Simulation summary

OH-terminated α-cristobalite SiO₂(101) with 4.9 single Si-OH groups per nm², band of the symmetric Si-O stretch of O bonded to two Si (mixed with the symmetric Si-C stretch of CH3 bonded to Si; rock of CH3 bonded to Si; one mode per cell) at the reacting site after the step O-H* + SiMe2(NMe2)2 → O-SiMe2(NMe2)* + HNMe2, simulation cell of 1.6 nm² by rev-vdW-DF2 (remark: the product may have lower forms) => mean length of the stretching bonds 1.638 Å
H/Si(110) (H-capped everywhere but the reacting site), band of the Si-H stretch of SiH bonded to Ge and two Si (one mode per cell) at the reacting site after the step GeH3* → GeH* + H2(g) (at two bonded surface atoms (Ge-GeH3 and Ge-H)), simulation cell of 1.3 nm² by r2SCAN+rVV10 (remark: the product may have lower forms) => mean length of the stretching bonds 1.490 Å, Cartesian force constant between the bond's two atoms (along the bond) 16.2 eV/Å²